First-principles data

At the PET-OMat-S (machine-learned potential) level, the (100) surface of CuMoO4-III (P-1) (4.6 Å film) (remark: not the ground state) shows a surface energy γ of 1.83 J/m².
At the PBEsol+DMFT level, Cr2AsPS8 (Cm) shows a largest long-lived d-shell local moment in the paramagnetic state of 3.090 μ_B and a largest unscreened (instantaneous) d-shell local moment of 3.301 μ_B.